amorphous InGaZnO₄ surface at a coverage of 6.9 OH per nm², surface Zn atom (bonded to H and 3 O; 3.4 Å below the adsorbate-free surface's top heavy atom) beside intact adsorbed SiHCl3, 0.86 nm⁻² coverage by r2SCAN ΔSCF on r2SCAN+rVV10 geometries (remark: its lab check passed, but had no case like this; one small patch, and a learned potential made the glass; the surface is metastable, as it has a lower form; its calibration, in a metal, may not carry over; at best metastable, as a reacted form is lower; a bond of the surface opens) → binding energy E_b of the zinc 2p3/2 level with respect to the vacuum level of the surface without adsorbates (calibrated to one measured line) 1026.09 eV
clean (10-10) surface of wurtzite ZnO, surface Zn atom (bonded to 2 O, and to 2 Cl of the adsorbate; 1.4 Å above the adsorbate-free surface's top heavy atom) beside the adsorbed product of the step HfCl3* → HfCl2* + Cl* (earlier: HfCl4 dissociates at its bond to Cl), 0.75 nm⁻² coverage by r2SCAN ΔSCF on r2SCAN+rVV10 geometries (remark: its lab check passed, but had no case like this; its calibration, in a metal, may not carry over; the product may have lower forms) → binding energy E_b of the zinc 2p3/2 level with respect to the vacuum level of the surface without adsorbates (calibrated to one measured line) 1027.51 eV